Within r2SCAN meta-GGA, La5Th3Ge6 (1-21) (space group P1) is found to have a surface energy of 1.05 J/m2.